Formula  Case  Method  Remark  Result
silicon-rich a-SiN:H ([H] = 13 at.%, cell composition Si52N56H16)  reaction Si-H + HCl → Si-Cl + H2 of one molecule with one Si-H bond, at one 1.48 Å bond picked as typical, with the attacked Si bonded to 1 H and 3 N, and the leaving H to 1 Si  transition-state theory on r2SCAN+rVV10  not checked against measurements; the glass is a bond-switching model; no tunnelling or back reaction  log10 prefactor (s⁻¹, incl. ZPE term, 900 °C) 13.1
amorphous GeS2 network  reaction Ge-S + NH3 → Ge-NH2 + H-S of one molecule with one Ge-S bond, at one 2.15 Å bond picked for a low transition state, with the attacked Ge bonded to 3 S, and the leaving S to 2 Ge at an angle of 105° to the bond  transition-state theory on r2SCAN+rVV10  not checked against measurements; a learned potential made the glass; the highest of 2 saddles; no tunnelling or back reaction  log10 prefactor (s⁻¹, incl. ZPE term, 900 °C) 13.7
amorphous HfSiO4 network  reaction Si-O + H2S → Si-SH + H-O of one molecule with one Si-O bond, at one 1.66 Å bond picked as typical, with the attacked Si bonded to 4 O, and the leaving O to 1 Si and 2 Hf at angles of 100° and 101° to the bond  transition-state theory on r2SCAN+rVV10  not checked against measurements; a learned potential made the glass; leaves out any barrier to the bond's final parting; a higher saddle may lie on the way; no tunnelling or back reaction  log10 prefactor (s⁻¹, incl. ZPE term, 25 °C) 13.4; log10 prefactor (s⁻¹, incl. ZPE term, 400 °C) 12.8; log10 prefactor (s⁻¹, incl. ZPE term, 900 °C) 12.7
Si40O70 model of amorphous SiOₓ with x = 1.75  reaction Si-Si + HCl → Si-Cl + H-Si of one molecule with one Si-Si bond, at one 2.29 Å bond picked as typical, with the attacked Si bonded to 3 O and 1 Si, and the leaving Si to 3 O and 1 Si at angles of 108°, 109° and 111° to the bond  transition-state theory on r2SCAN+rVV10  not checked against measurements; the glass is a bond-switching model; other bonds change too; no tunnelling or back reaction  log10 prefactor (s⁻¹, incl. ZPE term, 900 °C) 11.9